DFT results

With PET-OMAD-S (machine-learned potential), we obtain for Al3AsSb2 [P3m1, no. 156] a volume of 27.0 Å³ per atom.